Simulation summary

1. TiAuIn (F-43m): WC conduction-band effective mass 0.55 mₑ
2. KNaLi<sub>2</sub>Se<sub>2</sub> (P4mm): TASK conduction-band effective mass 0.37 mₑ
3. Sn2ZrF8 (C2/m): LDA (remark: doubtful) conduction-band effective mass 1.24 mₑ
4. InGaScP3 (P63mc): r2SCAN conduction-band effective mass 0.55 mₑ
5. BaSrBi<sub>2</sub>O<sub>2</sub>Se<sub>3</sub> (Cm): PBEsol (remark: doubtful) conduction-band effective mass 0.32 mₑ
6. YAuTe<sub>2</sub> (R-3m): EV93 conduction-band effective mass 0.29 mₑ
7. Mo<sub>3</sub>S<sub>2</sub>SeTe<sub>3</sub> (Cm): SCAN+rVV10 conduction-band effective mass 0.58 mₑ
8. MgHgZn2S4 (P-4m2): TASK conduction-band effective mass 0.28 mₑ